Relaxed structures from a DFT study of these cases:
- N on O's site with added H near the interface of amorphous Al2O3 on amorphous InGaZnO4
- N on O's site near the interface of amorphous Al2O3 on amorphous InGaZnO4

They can include metastable forms and reference structures, such as a clean host or a free molecule. Learned potentials proposed many of the starting structures, and made any amorphous part.

A periodic cell (Al52Ga20HIn20NO157Zn20, charge +4), relaxed in r2SCAN:
271
Lattice="11 0 0 0 11 0 0 0 25.6374" pbc="T T T"
O 7.485 9.309 0.294
O 0.316 10.054 0.325
In 2.449 3.921 0.379
Zn 3.376 0.604 0.707
Zn 6.441 10.791 0.738
O 6.044 7.054 0.955
In 9.421 9.235 1.002
O 5.727 3.101 1.138
Ga 5.611 5.082 1.103
In 3.461 7.446 1.119
O 3.788 5.371 1.181
In 10.913 6.204 1.179
O 1.332 7.793 1.193
O 9.15 4.258 1.281
Zn 10.816 3.144 1.536
O 2.882 2.252 1.628
O 3.39 9.841 1.56
O 10.92 1.248 1.653
Zn 1.508 9.662 1.9
O 9.277 7.311 2.155
O 0.805 4.636 2.277
O 5.896 0.264 2.516
Ga 6.003 2.152 2.636
O 9.001 10.408 2.716
O 6.434 5.195 2.879
Zn 8.237 4.202 3.005
In 6.523 7.374 3.042
O 4.394 7.681 2.987
Ga 10.473 0.436 3.231
O 7.699 2.188 3.331
Ga 2.914 2.112 3.442
In 4.362 9.861 3.447
N 9.527 7.031 3.552
O 0.557 9.812 3.598
O 1.395 6.924 3.785
O 4.71 2.59 3.882
Ga 1.501 5.033 3.949
O 3.003 0.383 4.028
In 7.467 10.837 4.054
Ga 0.022 8.042 4.217
O 8.296 7.206 4.269
O 6.209 9.157 4.33
O 1.784 3.159 4.397
Zn 5.246 4.89 4.492
Zn 3.189 7.179 4.504
O 9.099 4.265 4.73
O 3.365 5.275 4.733
O 10.405 1.37 4.783
H 9.619 9.806 5.072
Zn 1.92 10.203 5.082
O 3.414 8.903 5.237
Zn 8.094 2.598 5.281
Zn 10.8 3.24 5.444
Ga 5.363 2.197 5.613
O 6.374 3.75 5.623
O 8.93 10.193 5.629
O 6.748 0.963 5.715
O 0.742 5.007 5.744
In 7.979 5.586 5.916
O 5.921 6.478 5.909
O 10.902 8.383 6.014
In 2.593 4.062 6.377
In 5.239 8.486 6.381
O 3.845 2.274 6.59
Zn 0.236 6.505 6.797
O 1.154 10.667 6.79
In 10.262 0.69 6.92
O 9.221 2.483 6.927
O 4.748 10.495 7.046
Zn 2.404 1.101 7.247
O 1.098 2.662 7.151
In 9.048 8.661 7.207
O 9.337 6.547 7.283
O 1.801 7.315 7.582
O 7.034 8.761 7.632
Zn 5.625 5.473 7.665
In 6.684 10.986 7.708
O 7.467 4.764 7.838
Ga 1.147 9.023 7.824
O 3.952 4.513 7.925
O 8.715 10.898 8.241
O 6.088 1.97 8.463
Ga 4.363 2.754 8.54
In 7.983 2.886 8.544
O 4.502 8.217 8.481
O 10.505 8.914 8.722
Ga 4.084 10.115 8.765
O 3.378 1.17 8.981
In 0.324 3.115 9.047
Zn 8.733 5.699 9.038
Zn 2.96 7.092 9.019
O 2.301 9.704 9.144
O 0.098 1.012 9.175
O 5.901 6.107 9.509
O 9.505 3.922 9.631
In 6.354 8.177 9.681
O 5.747 10.374 9.711
Zn 1.815 0.341 10.022
O 1.876 3.889 10.052
O 8.319 7.23 10.193
In 9.522 0.124 10.257
O 0.204 6.477 10.326
Ga 10.134 7.88 10.26
O 8.009 1.684 10.379
O 4.62 3.371 10.381
Zn 6.088 1.253 10.484
Ga 4.802 5.215 10.651
O 3.289 6.41 10.732
Ga 2.978 2.926 11.248
O 9.831 9.357 11.319
O 2.142 1.345 11.596
In 1.23 5.283 11.643
In 9.11 2.927 11.724
O 5.857 8.503 11.937
O 3.34 9.346 11.851
Zn 7.569 6.378 11.984
Ga 4.179 7.543 12.013
O 10.097 0.975 12.152
O 5.209 1.216 12.173
O 5.434 5.959 12.245
O 10.988 3.545 12.27
O 8.106 4.611 12.405
Zn 4.91 10.34 12.38
O 2.89 4.186 12.555
Ga 0.805 1.229 12.857
Ga 9.757 8.982 13.113
O 8.252 7.822 13.237
Ga 2.2 9.088 13.285
O 0.473 8.236 13.378
O 3.165 7.315 13.503
Ga 5.963 1.963 13.648
O 7.847 2.137 13.631
Zn 4.329 4.87 13.568
O 0.502 5.547 13.625
Ga 6.613 8.461 13.776
O 1.39 10.731 13.798
O 5.878 3.758 13.992
Al 10.969 3.933 14.078
Al 7.685 4.098 14.05
O 6.175 10.216 14.071
O 0.546 2.226 14.374
Al 0.568 6.948 14.602
O 9.47 10.064 14.562
In 9.283 1.169 14.902
O 9.325 3.767 14.867
O 7.39 5.609 15.039
O 2.988 9.237 15.08
O 5.67 7.635 15.242
O 5.288 1.464 15.341
Al 3.537 7.516 15.324
O 4.059 5.699 15.385
O 10.129 7.275 15.549
Al 1.797 10.447 15.544
O 1.881 6.752 15.715
Al 6.122 10.943 15.685
O 2.973 3.374 15.755
O 0.587 4.211 15.945
Al 5.763 5.755 15.863
Al 8.583 6.528 16.027
Al 9.759 9.017 16.005
Al 1.301 2.474 16.08
Al 2.344 5.028 16.057
O 7.762 0.357 16.249
O 2.147 0.957 16.283
O 8.129 8.296 16.336
Al 4.535 2.777 16.361
O 0.376 9.687 16.375
O 10.448 1.902 16.624
Al 9.758 3.63 16.703
O 5.683 4.129 16.77
O 5.472 9.776 16.828
Al 6.471 8.26 16.947
O 8.902 5.2 17.184
O 8.031 2.854 17.278
O 3.866 7.678 17.274
O 6.614 6.421 17.389
Al 7.23 4.374 17.613
Al 7.832 1.196 17.81
O 2.327 5.229 17.827
O 2.653 10.152 17.77
O 4.212 1.922 17.865
Al 4.117 9.314 17.858
O 1.49 2.583 18.038
Al 2.553 1.027 18.119
Al 0.905 9.579 18.089
Al 2.66 6.874 18.321
O 10.319 3.619 18.527
O 1.255 7.896 18.547
Al 10.819 1.813 18.619
O 10.133 9.121 18.632
O 6.417 0.571 18.689
O 6.728 8.526 18.735
O 0.791 0.219 18.836
O 9.236 0.874 18.822
Al 1.169 4.256 18.792
Al 7.192 6.815 19.152
O 7.412 4.75 19.341
O 8.944 6.806 19.323
Al 5.001 1.533 19.417
Al 9.41 5.028 19.351
Al 10.648 7.487 19.392
O 0.189 5.682 19.513
O 4.527 9.358 19.657
Al 9.424 10.347 19.686
Al 6.34 9.998 19.795
O 3.293 0.891 19.875
O 3.497 6.726 19.879
O 2.145 4.098 20.31
O 0.43 1.972 20.43
O 5.822 2.854 20.424
O 5.963 6.435 20.394
O 7.936 10.169 20.547
Al 0.92 0.234 20.711
Al 4.81 7.785 20.735
Al 6.078 4.669 20.757
O 5.51 0.36 20.927
O 2.025 9.767 20.881
Al 3.699 10.486 20.948
Al 2.973 5.489 21.026
O 9.545 4.688 21.093
O 10.969 7.651 21.117
O 10.38 10.453 21.113
Al 1.39 2.971 21.459
O 6.141 8.779 21.546
Al 6.428 1.705 21.702
Al 0.054 5.79 21.655
O 4.402 4.701 21.785
Al 1.602 8.189 21.803
O 1.805 6.341 21.992
O 3.61 8.17 22.053
Al 7.595 9.522 22.143
O 8.119 2.124 22.2
Al 8.64 3.856 22.286
O 7.065 4.728 22.301
O 0.963 0.509 22.536
O 2.755 2.39 22.463
O 0.594 4.065 22.516
O 3.81 10.858 22.804
Al 4.131 3.357 22.912
Al 10.611 10.248 22.866
O 9.075 9.057 22.997
O 5.546 2.276 23.14
O 7.037 10.978 23.166
Al 2.433 0.853 23.315
O 10.266 6.045 23.268
O 0.783 8.92 23.343
Al 8.333 1.17 23.737
Al 6.621 5.718 23.689
Al 9.431 7.469 23.748
Al 4.129 7.989 23.697
Al 5.307 10.793 23.742
O 9.237 3.798 23.967
O 5.236 6.684 24.034
Al 10.981 4.363 24.112
O 9.893 0.455 24.18
O 7.738 7.036 24.161
O 5.345 9.149 24.392
O 4.033 3.453 24.672
O 2.81 8.062 24.832
O 2.03 0.734 24.984
Al 5.622 2.546 25.032
O 7.503 1.959 25.115
O 6.628 4.575 25.079
Al 6.52 7.972 25.131
Al 1.034 8.48 25.07
O 0.373 2.808 25.244
O 5.128 0.752 25.27
O 0.991 5.29 25.257
O 10.263 7.76 25.303
Al 0.294 0.94 25.458
Ga 8.22 3.652 25.482

A periodic cell (Al52Ga20HIn20NO157Zn20, charge +5, net moment 1 μB), relaxed in r2SCAN:
271
Lattice="11 0 0 0 11 0 0 0 25.6374" pbc="T T T"
O 7.491 9.39 0.21
O 0.487 10.103 0.247
In 2.509 3.889 0.406
In 9.454 9.653 0.648
Zn 3.43 0.621 0.688
O 5.785 7.076 0.712
Zn 6.332 10.71 0.834
Ga 5.614 5.163 1.046
In 3.648 7.467 1.044
O 5.718 3.11 1.131
O 1.48 7.836 1.145
O 9.146 4.346 1.222
In 0.156 6.228 1.215
O 3.78 5.341 1.255
Zn 10.706 3.122 1.536
O 3.527 9.863 1.546
O 10.875 1.211 1.615
O 2.896 2.219 1.659
Zn 1.64 9.694 1.846
O 0.82 4.525 2.256
O 8.56 7.592 2.37
O 5.965 0.2 2.633
Ga 6.034 2.087 2.585
O 8.976 10.353 2.614
N 9.677 7.235 2.738
O 6.421 5.284 2.841
Zn 8.179 4.251 2.937
O 4.385 7.676 3.039
Ga 10.432 0.348 3.174
O 7.736 2.303 3.156
Ga 2.92 2.065 3.466
O 0.598 9.81 3.497
In 4.364 9.827 3.516
O 1.31 6.813 3.634
O 4.748 2.574 3.863
Ga 1.449 4.919 3.946
O 2.997 0.347 4.046
In 6.224 7.151 3.953
Ga 0.082 8.075 4.029
Zn 5.06 4.597 4.146
In 7.539 10.601 4.164
O 1.727 3.037 4.423
O 9.3 4.171 4.535
H 8.806 6.798 4.535
Zn 3.108 7.106 4.454
O 3.284 5.172 4.595
O 6.106 9.166 4.579
O 10.246 1.279 4.722
Zn 8.439 2.303 4.964
O 8.02 6.856 5.098
Zn 1.853 10.218 5.086
O 3.221 8.854 5.211
Zn 10.967 3.101 5.534
O 6.322 3.968 5.545
Ga 5.487 2.313 5.638
O 6.807 1.044 5.657
O 10.645 8.084 5.744
O 0.801 4.988 5.767
O 8.724 10.137 5.84
O 5.336 6.641 5.893
In 8.295 4.916 6.166
In 2.665 4.096 6.399
O 3.911 2.286 6.553
In 4.814 8.487 6.655
In 10.01 0.506 6.845
O 9.312 2.597 6.815
Zn 0.269 6.498 6.808
O 1.019 10.699 6.752
In 8.813 8.281 6.851
O 4.576 10.521 7.14
Zn 2.424 1.091 7.191
O 1.214 2.7 7.2
Zn 5.624 5.455 7.468
O 9.405 6.271 7.461
O 1.694 7.523 7.584
In 6.623 10.904 7.592
O 6.934 8.741 7.701
Ga 0.964 9.173 7.891
O 3.984 4.492 7.959
O 7.351 4.51 7.959
O 8.513 0.41 8.361
O 6.046 1.893 8.468
Ga 4.378 2.731 8.534
O 10.206 8.973 8.506
In 8.038 2.604 8.567
O 4.304 8.324 8.752
Ga 3.983 10.224 8.94
O 3.309 1.183 8.989
In 0.302 3.132 9.023
Zn 8.495 5.583 9.147
O 0.026 1.041 9.189
O 2.121 9.771 9.242
O 5.942 6.173 9.338
Zn 2.522 7.445 9.317
O 9.45 3.826 9.677
In 6.305 8.228 9.71
O 5.701 10.403 9.77
Zn 1.703 0.466 10.052
Ga 10.083 7.953 10.116
O 1.745 3.98 10.155
O 8.357 7.179 10.244
In 9.466 0.209 10.322
O 4.569 3.417 10.369
O 0.571 6.957 10.363
Zn 6.011 1.24 10.497
Ga 4.814 5.28 10.453
O 7.909 1.669 10.583
O 3.307 6.437 10.736
Ga 2.947 3.029 11.275
O 9.829 9.414 11.273
O 2.169 1.417 11.624
In 1.417 5.536 11.652
In 8.998 2.965 11.762
O 3.377 9.344 11.857
Zn 7.552 6.42 12.017
Ga 4.246 7.547 12.009
O 5.904 8.513 11.966
O 5.477 5.947 12.102
O 10.225 1.159 12.161
O 5.171 1.25 12.217
O 10.868 3.708 12.345
Zn 4.934 10.361 12.407
O 8.16 4.687 12.478
O 2.863 4.252 12.617
Ga 0.925 1.177 12.948
Ga 9.79 8.974 13.066
O 8.287 7.847 13.241
Ga 2.238 9.07 13.294
O 0.497 8.238 13.386
Zn 4.405 4.907 13.499
O 3.196 7.282 13.47
O 0.443 5.572 13.558
Ga 5.967 1.998 13.661
O 7.862 2.163 13.663
Ga 6.666 8.497 13.809
O 1.443 10.7 13.86
O 5.917 3.797 13.997
Al 7.718 4.132 14.101
O 6.205 10.247 14.075
Al 0.002 3.981 14.195
O 0.706 2.34 14.323
O 9.508 10.073 14.516
Al 0.556 6.949 14.613
In 9.256 1.154 14.93
O 9.352 3.774 14.913
O 7.424 5.634 15.066
O 3.044 9.21 15.065
O 5.699 7.649 15.236
Al 3.586 7.5 15.308
O 5.328 1.492 15.361
O 4.115 5.701 15.357
O 10.136 7.261 15.579
Al 1.881 10.412 15.629
O 1.914 6.729 15.659
Al 6.131 10.956 15.694
O 3.023 3.379 15.764
Al 5.801 5.762 15.883
O 0.642 4.247 15.964
Al 2.434 5.036 16.048
Al 9.782 9.025 15.97
Al 1.358 2.493 16.071
Al 8.584 6.537 16.104
O 7.78 0.321 16.263
O 2.186 0.977 16.274
O 8.151 8.329 16.329
Al 4.567 2.786 16.39
O 0.394 9.679 16.377
O 10.483 1.894 16.559
Al 9.735 3.582 16.745
O 5.708 4.143 16.794
O 5.475 9.782 16.819
Al 6.494 8.284 16.95
O 8.901 5.167 17.221
O 8.029 2.81 17.268
O 3.896 7.666 17.262
O 6.668 6.447 17.384
Al 7.247 4.332 17.648
O 2.66 10.153 17.681
Al 7.845 1.156 17.829
O 2.446 5.219 17.809
Al 4.125 9.309 17.845
O 4.236 1.926 17.884
O 1.498 2.589 18.035
Al 2.578 1.035 18.123
Al 0.917 9.583 18.098
Al 2.695 6.871 18.325
O 10.288 3.54 18.544
O 1.336 7.94 18.571
O 10.17 9.104 18.642
O 6.431 0.539 18.693
Al 10.846 1.797 18.651
Al 1.157 4.3 18.683
O 6.745 8.539 18.73
O 0.829 0.222 18.849
O 9.271 0.834 18.806
O 0.127 5.73 19.066
Al 7.204 6.834 19.162
Al 9.439 5.058 19.301
Al 10.679 7.455 19.334
Al 5.022 1.495 19.43
O 7.453 4.717 19.361
O 8.931 6.833 19.365
O 4.527 9.342 19.63
Al 9.437 10.313 19.69
Al 6.351 9.978 19.812
O 3.323 0.845 19.865
O 3.492 6.725 19.899
O 1.99 4.202 20.297
O 5.881 2.808 20.403
O 5.955 6.404 20.352
O 0.423 1.949 20.472
O 7.955 10.173 20.557
Al 0.912 0.229 20.745
Al 6.095 4.634 20.73
Al 4.829 7.768 20.707
O 5.529 0.326 20.938
O 1.997 9.783 20.885
Al 2.982 5.476 21.027
Al 3.701 10.425 20.963
O 9.694 4.748 21.079
O 0.054 7.519 21.07
O 10.386 10.406 21.13
Al 1.353 3.021 21.449
O 6.178 8.755 21.492
Al 6.473 1.674 21.694
O 4.399 4.601 21.678
Al 0.116 5.805 21.838
Al 1.643 8.18 21.774
O 3.617 8.3 21.971
O 1.892 6.344 22.083
Al 7.607 9.508 22.143
O 8.174 2.123 22.181
Al 8.708 3.87 22.225
O 7.125 4.721 22.247
O 2.738 2.392 22.398
O 0.926 0.479 22.608
O 0.63 4.085 22.594
O 3.813 10.879 22.81
Al 4.138 3.323 22.878
Al 10.614 10.196 22.878
O 9.077 9.029 23.039
O 5.563 2.252 23.122
O 7.064 10.989 23.144
Al 2.441 0.878 23.289
O 0.77 8.857 23.326
O 10.302 6.072 23.401
Al 6.604 5.716 23.616
O 5.133 6.553 23.649
Al 4.159 7.96 23.592
Al 8.338 1.192 23.739
Al 5.327 10.797 23.722
O 9.258 3.803 23.928
Al 9.421 7.467 23.862
Al 10.995 4.335 24.187
O 7.709 7.028 24.18
O 9.847 0.368 24.29
O 5.393 9.109 24.281
O 4.036 3.418 24.643
O 2.883 8.088 24.769
O 2.106 0.868 24.974
Al 5.646 2.553 25.02
O 6.603 4.593 25.036
Al 1.134 8.485 25.041
O 7.516 2.007 25.091
Al 6.565 8.039 25.125
O 5.173 0.732 25.273
O 0.337 2.815 25.26
O 1.078 5.271 25.265
Al 0.373 0.991 25.441
Ga 8.215 3.709 25.433
O 10.249 7.83 25.431

A periodic cell (Al52Ga20HIn20NO157Zn20, charge +6), relaxed in r2SCAN:
271
Lattice="11 0 0 0 11 0 0 0 25.6374" pbc="T T T"
O 0.529 10.135 0.135
In 9.44 9.783 0.225
In 2.49 3.841 0.292
O 7.481 9.275 0.305
Zn 3.441 0.652 0.672
Zn 6.234 10.608 0.768
O 5.918 7.09 0.991
In 3.571 7.422 1.02
O 5.664 3.061 1.091
Ga 5.567 5.032 1.05
O 3.753 5.326 1.132
O 1.46 7.857 1.147
O 9.102 4.216 1.244
In 0.164 6.278 1.293
O 10.829 1.227 1.502
Zn 10.769 3.156 1.519
O 3.47 9.892 1.49
O 2.806 2.226 1.649
Zn 1.589 9.716 1.815
O 0.682 4.598 2.411
O 9.301 6.936 2.408
O 5.85 0.233 2.533
O 8.954 10.396 2.48
Ga 5.914 2.112 2.595
O 6.315 5.138 2.837
Zn 8.111 4.189 2.889
H 9.226 9.553 2.867
O 4.175 7.666 3.007
Ga 10.52 0.463 3.122
In 6.226 7.244 3.236
O 7.619 2.168 3.286
O 0.43 9.835 3.334
Ga 2.862 2.071 3.457
N 9.423 7.447 3.541
In 4.249 9.815 3.454
O 1.235 6.89 3.749
O 4.651 2.622 3.867
Ga 1.472 4.953 4.046
O 2.975 0.349 4.071
In 7.408 10.839 4.082
O 8.386 7.527 4.215
Ga 0.311 8.32 4.332
O 6.15 9.143 4.27
Zn 5.044 4.776 4.447
O 10.337 1.554 4.516
O 1.751 3.074 4.466
O 8.841 4.499 4.629
Zn 3.047 7.157 4.566
O 3.218 5.26 4.82
Zn 7.827 2.651 5.171
O 3.379 8.87 5.307
Zn 10.418 3.424 5.372
O 6.001 6.56 5.407
O 8.895 10.204 5.45
O 6.567 0.962 5.671
Ga 5.164 2.176 5.652
O 6.175 3.742 5.696
O 0.613 4.9 5.781
Zn 2.93 10.878 5.952
In 7.699 5.431 6.092
O 10.905 8.315 6.062
In 5.207 8.377 6.337
In 10.12 0.668 6.439
In 2.328 3.697 6.481
O 3.633 1.903 6.582
O 9.098 2.556 6.625
O 1.064 10.71 6.843
Zn 0.126 6.381 6.882
In 8.97 8.609 6.889
O 4.641 10.429 6.981
O 9.176 6.493 7.236
O 7.015 8.781 7.527
O 0.849 2.615 7.562
In 6.661 10.929 7.598
O 1.615 7.284 7.68
O 3.883 4.172 7.796
Ga 0.973 9.019 7.754
O 7.349 4.613 7.989
O 8.714 0.336 8.102
Zn 5.498 5.037 8.115
Zn 1.647 0.978 8.246
O 6.085 1.84 8.448
O 4.502 8.169 8.403
Ga 4.301 2.49 8.545
In 8.062 2.619 8.466
O 10.253 9.011 8.641
Ga 4.049 10.083 8.729
Zn 8.708 5.581 9.103
Zn 2.867 7.292 9.058
O 2.253 9.57 9.122
O 3.387 0.959 9.174
In 0.257 3.077 9.624
O 9.336 3.777 9.627
O 5.767 10.29 9.598
O 5.685 6.065 9.685
In 6.292 8.12 9.662
O 0.357 0.925 9.802
In 9.558 10.964 10.045
O 1.997 3.933 10.098
O 8.199 7.19 10.143
O 10.996 6.409 10.241
Ga 9.99 7.872 10.166
O 4.662 3.295 10.305
Zn 6.119 1.109 10.486
O 8.065 1.443 10.468
Zn 2.158 10.832 10.685
O 3.173 6.588 10.78
Ga 4.605 5.139 10.902
Ga 3.077 2.87 11.262
O 9.858 9.344 11.294
In 1.354 5.462 11.519
O 2.237 1.385 11.819
In 8.956 2.771 11.833
O 10.896 3.625 11.949
O 5.75 8.621 11.928
O 3.182 9.565 11.88
Zn 7.483 6.315 11.98
Ga 4.194 7.581 12.051
O 5.221 1.248 12.168
O 3.25 4.398 12.286
O 5.431 6.061 12.332
O 8.066 4.569 12.393
Zn 4.865 10.399 12.518
O 10.082 1.09 12.729
Ga 0.897 1.279 13.078
O 8.207 7.804 13.131
Ga 9.757 8.903 13.09
O 0.499 8.197 13.337
Ga 2.169 9.136 13.402
O 0.719 5.511 13.542
O 3.187 7.438 13.53
Ga 5.935 2.022 13.66
O 7.803 2.204 13.717
Al 10.94 3.972 13.728
Zn 4.362 4.923 13.718
Ga 6.622 8.48 13.762
O 5.881 3.803 14.034
O 1.358 10.75 13.97
Al 7.712 4.13 14.084
O 6.18 10.24 14.063
O 0.999 2.678 14.241
Al 0.632 6.901 14.568
O 9.456 9.913 14.561
In 9.275 1.02 14.788
O 9.468 3.944 14.75
O 7.413 5.63 15.06
O 3.074 9.307 15.116
O 5.291 1.486 15.342
O 5.73 7.695 15.256
O 4.122 5.791 15.434
Al 3.599 7.586 15.37
O 10.176 7.209 15.486
O 1.926 6.793 15.711
Al 1.889 10.476 15.702
Al 6.131 10.968 15.678
O 3.054 3.476 15.763
Al 5.821 5.804 15.934
Al 1.356 2.578 16.036
Al 8.645 6.492 16.037
Al 9.836 8.948 16.009
Al 2.431 5.102 16.13
O 7.79 0.3 16.208
O 2.207 1.063 16.266
O 10.506 1.918 16.317
Al 4.585 2.828 16.363
O 0.678 4.296 16.39
O 8.221 8.246 16.386
O 0.423 9.668 16.405
Al 9.841 3.615 16.635
O 5.736 4.16 16.795
O 5.516 9.813 16.844
Al 6.546 8.305 16.952
O 8.075 2.811 17.141
O 8.912 5.161 17.191
O 3.913 7.736 17.284
O 6.628 6.481 17.424
Al 7.296 4.299 17.617
Al 7.913 1.177 17.738
O 2.677 10.213 17.686
O 4.256 1.969 17.856
O 2.578 5.264 17.876
Al 4.149 9.368 17.853
Al 2.602 1.089 18.104
O 1.489 2.551 18.098
Al 0.935 9.589 18.12
Al 2.746 6.92 18.355
O 10.243 3.493 18.535
Al 1.132 4.336 18.489
O 1.377 7.968 18.623
O 10.175 9.078 18.616
O 6.49 0.614 18.663
O 6.8 8.588 18.738
O 9.304 0.824 18.762
Al 10.873 1.818 18.755
O 0.825 0.203 18.898
O 0.109 5.739 18.954
Al 7.231 6.867 19.14
O 7.475 4.684 19.341
Al 9.452 5.038 19.259
Al 10.689 7.439 19.317
Al 5.054 1.551 19.379
O 8.942 6.819 19.392
O 4.586 9.376 19.648
Al 6.402 10.063 19.735
Al 9.457 10.301 19.656
O 3.372 0.881 19.836
O 3.539 6.778 19.924
O 1.949 4.252 20.242
O 5.857 2.856 20.391
O 6.009 6.438 20.36
O 0.412 1.921 20.54
O 7.976 10.155 20.555
Al 6.133 4.671 20.698
Al 4.877 7.796 20.732
Al 0.933 0.203 20.757
O 5.584 0.352 20.907
O 2.07 9.791 20.911
Al 3.754 10.489 20.924
Al 2.99 5.483 20.977
O 0.096 7.493 21.048
O 9.742 4.736 21.052
O 10.408 10.362 21.108
Al 1.371 3.061 21.396
Al 6.484 1.722 21.64
O 6.178 8.726 21.644
O 4.427 4.669 21.7
Al 0.161 5.782 21.802
Al 1.704 8.145 21.755
O 3.655 8.22 22.023
O 8.181 2.142 22.136
O 1.919 6.318 22.079
Al 7.631 9.505 22.145
Al 8.738 3.887 22.195
O 7.146 4.745 22.247
O 2.761 2.379 22.323
O 0.933 0.432 22.642
O 0.675 4.077 22.602
Al 4.152 3.321 22.815
Al 10.659 10.134 22.832
O 3.853 10.875 22.774
O 5.581 2.255 23.081
O 9.103 9.027 23.081
Al 2.474 0.878 23.241
O 7.101 10.971 23.159
O 0.799 8.806 23.293
O 10.331 6.041 23.372
Al 6.657 5.706 23.644
Al 4.202 8.018 23.641
Al 8.33 1.218 23.686
Al 5.358 10.801 23.697
Al 9.46 7.428 23.85
O 9.274 3.786 23.911
O 5.298 6.709 24.013
Al 0.001 4.381 24.167
O 7.782 6.979 24.237
O 9.822 0.372 24.283
O 5.382 9.17 24.413
O 4.051 3.428 24.581
O 2.882 8.06 24.771
O 2.168 0.954 24.929
Al 5.648 2.531 24.97
O 6.606 4.569 25.045
Al 1.133 8.467 25.017
O 7.508 1.996 25.051
Al 6.514 7.922 25.138
O 5.164 0.747 25.231
O 0.397 2.854 25.233
O 1.032 5.293 25.328
Al 0.439 1.027 25.382
Ga 8.223 3.672 25.407
O 10.287 7.85 25.391
